Relaxed structures from a DFT study of the gas-phase reaction Mo(N(CH3)2)4 + cyclo[NHSiH2NHSiH2] → Mo(cyclo[NSiH2NHSiH2])(N(CH3)2)3 + HN(CH3)2; second reactant: a molecular model of a silazane ring of two Si, surface modeled: silicon nitride

They can include metastable forms and fragments. Learned potentials proposed many of the starting structures.

A free molecule (6 C, 23 H, 1 Mo, 5 N and 2 Si atoms, singlet), relaxed in ωB97X-D3(BJ):
37
pbc="F F F"
Mo -0.138 0.1 -0.019
C 0.897 -1.869 -1.976
H 1.705 -2.542 -1.63
H -0.066 -2.318 -1.692
H 0.948 -1.828 -3.081
N 1.021 -0.541 -1.396
C 2.31 0.066 -1.69
H 2.442 0.215 -2.779
H 3.148 -0.564 -1.335
H 2.387 1.047 -1.197
C 0.027 2.845 -1.247
H -0.933 3.316 -1.534
H 0.761 3.659 -1.089
H 0.374 2.231 -2.091
N -0.109 2.024 -0.057
C -0.617 2.771 1.083
H -0.75 2.098 1.947
H 0.09 3.565 1.39
H -1.59 3.254 0.864
C -2.947 -0.434 0.611
H -3.507 -1.387 0.661
H -3.682 0.377 0.441
H -2.477 -0.276 1.596
N -1.929 -0.474 -0.427
C -2.491 -0.612 -1.758
H -3.041 -1.567 -1.863
H -1.689 -0.594 -2.511
H -3.202 0.206 -1.991
N 0.575 -0.66 1.644
Si 0.589 -2.294 2.233
H -0.588 -2.679 3.062
H 0.731 -3.34 1.18
N 2.031 -1.922 3.122
H 2.605 -2.429 3.769
Si 2.029 -0.294 2.523
H 3.196 0.084 1.676
H 1.893 0.766 3.561

A free molecule (6 C, 23 H, 1 Mo, 5 N and 2 Si atoms, triplet), relaxed in ωB97X-D3(BJ):
37
pbc="F F F"
Mo -0.06 -0.028 -0.39
C -2.505 1.828 -0.738
H -2.553 2.726 -1.385
H -3.528 1.409 -0.671
H -2.203 2.162 0.264
N -1.56 0.862 -1.253
C -1.829 0.453 -2.617
H -1.82 1.313 -3.315
H -2.807 -0.058 -2.719
H -1.051 -0.25 -2.972
C -0.262 -2.292 1.719
H 0.454 -3.136 1.747
H -1.226 -2.656 2.125
H 0.115 -1.511 2.392
N -0.417 -1.779 0.375
C -0.898 -2.774 -0.564
H -0.195 -3.623 -0.671
H -1.032 -2.331 -1.569
H -1.882 -3.183 -0.263
C 2.643 1.314 -0.953
H 3.587 0.968 -0.487
H 2.196 2.078 -0.302
H 2.906 1.803 -1.911
N 1.715 0.222 -1.156
C 2.191 -0.774 -2.094
H 2.367 -0.348 -3.102
H 1.453 -1.59 -2.203
H 3.136 -1.24 -1.754
N 0.174 1.045 1.27
Si -0.91 1.228 2.608
H -1.94 0.157 2.72
H -1.645 2.524 2.683
N 0.442 1.115 3.692
H 0.571 1.413 4.642
Si 1.535 1.016 2.343
H 2.357 -0.224 2.259
H 2.483 2.162 2.249

The products' complex (8 C, 30 H, 1 Mo, 6 N and 2 Si atoms, singlet), relaxed in ωB97X-D3(BJ):
47
pbc="F F F"
Mo -0.735 -0.305 -0.117
C -3.586 -1.278 -0.049
H -3.369 -1.208 1.027
H -3.94 -2.305 -0.264
H -4.418 -0.585 -0.281
N -2.395 -0.964 -0.816
C -2.613 -1.006 -2.251
H -2.863 -2.03 -2.589
H -3.437 -0.337 -2.568
H -1.696 -0.701 -2.783
C 2.385 2.034 -1.434
H 3.424 1.893 -1.766
H 2.166 3.116 -1.397
H 1.723 1.548 -2.162
N 2.21 1.392 -0.129
C 3.126 1.919 0.879
H 2.875 1.496 1.862
H 3.093 3.021 0.94
H 4.153 1.611 0.626
C -0.833 -2.48 1.89
H -1.426 -2.603 2.817
H -1.4 -2.916 1.056
H 0.103 -3.059 2.009
N -0.559 -1.073 1.629
C 0.16 -0.459 2.733
H 1.079 -1.019 2.983
H 0.451 0.569 2.472
H -0.468 -0.418 3.644
C -1.063 2.427 -1.091
H -0.493 3.373 -1.011
H -2.115 2.691 -1.313
H -0.663 1.875 -1.958
N -0.95 1.621 0.117
C -1.579 2.273 1.253
H -1.07 3.223 1.508
H -1.546 1.618 2.134
H -2.641 2.516 1.048
N 0.874 -0.836 -1.077
H 1.244 1.54 0.167
Si 2.507 -0.811 -0.379
H 2.669 -0.771 1.099
H 3.712 -0.283 -1.088
N 2.557 -2.558 -0.807
H 3.346 -3.17 -0.908
Si 1.037 -2.502 -1.57
H -0.046 -3.379 -1.032
H 1.01 -2.701 -3.051

The reactants' complex (8 C, 30 H, 1 Mo, 6 N and 2 Si atoms, singlet), relaxed in ωB97X-D3(BJ):
47
pbc="F F F"
Mo 0.218 -0.124 -0.218
C -1.63 -1.27 -2.441
H -2.45 -0.742 -1.946
H -1.791 -2.355 -2.287
H -1.712 -1.079 -3.528
N -0.322 -0.851 -1.953
C 0.695 -1.559 -2.733
H 0.545 -2.655 -2.689
H 0.646 -1.264 -3.799
H 1.704 -1.343 -2.362
C 2.678 0.911 -1.541
H 3.524 0.344 -1.976
H 3.065 1.91 -1.261
H 1.918 1.042 -2.327
N 2.111 0.21 -0.399
C 3.098 0.054 0.661
H 2.636 -0.398 1.549
H 3.545 1.022 0.955
H 3.926 -0.601 0.327
C 1.23 -2.674 0.822
H 0.73 -3.613 0.519
H 1.955 -2.407 0.04
H 1.788 -2.882 1.755
N 0.257 -1.602 1.018
C -0.735 -2.007 2.001
H -0.234 -2.299 2.943
H -1.418 -1.185 2.239
H -1.327 -2.876 1.655
C -0.33 2.815 -0.641
H 0.582 2.969 -1.242
H -0.666 3.798 -0.264
H -1.113 2.43 -1.309
N -0.088 1.896 0.477
C 0.945 2.469 1.34
H 1.839 2.747 0.761
H 1.236 1.749 2.115
H 0.56 3.375 1.845
N -3.215 0.631 2.179
H -3.561 0.602 3.121
Si -1.732 1.468 1.516
H -0.822 1.168 2.662
H -2.165 2.899 1.458
N -2.073 0.384 0.079
H -2.234 0.861 -0.798
Si -3.535 -0.282 0.798
H -3.564 -1.765 0.926
H -4.711 0.079 -0.05

The reactants' complex (8 C, 30 H, 1 Mo, 6 N and 2 Si atoms, singlet), relaxed in ωB97X-V:
47
pbc="F F F"
Mo 0.225 -0.132 -0.216
C -1.629 -1.245 -2.466
H -2.45 -0.708 -1.978
H -1.81 -2.33 -2.326
H -1.692 -1.041 -3.552
N -0.319 -0.852 -1.956
C 0.694 -1.566 -2.739
H 0.526 -2.661 -2.711
H 0.656 -1.256 -3.802
H 1.707 -1.371 -2.361
C 2.682 0.906 -1.557
H 3.528 0.336 -1.991
H 3.072 1.906 -1.281
H 1.921 1.035 -2.345
N 2.118 0.207 -0.409
C 3.118 0.054 0.643
H 2.669 -0.402 1.538
H 3.563 1.026 0.933
H 3.947 -0.595 0.298
C 1.253 -2.679 0.837
H 0.758 -3.623 0.535
H 1.984 -2.414 0.058
H 1.806 -2.883 1.776
N 0.272 -1.61 1.026
C -0.72 -2.027 2.007
H -0.218 -2.321 2.949
H -1.412 -1.21 2.252
H -1.306 -2.9 1.657
C -0.326 2.811 -0.634
H 0.588 2.955 -1.239
H -0.647 3.8 -0.257
H -1.118 2.437 -1.303
N -0.092 1.888 0.486
C 0.941 2.465 1.353
H 1.838 2.744 0.774
H 1.233 1.748 2.134
H 0.555 3.374 1.854
N -3.259 0.659 2.181
H -3.642 0.669 3.111
Si -1.762 1.481 1.53
H -0.86 1.2 2.69
H -2.184 2.916 1.438
N -2.077 0.361 0.108
H -2.236 0.835 -0.774
Si -3.565 -0.285 0.814
H -3.605 -1.766 0.977
H -4.724 0.066 -0.064
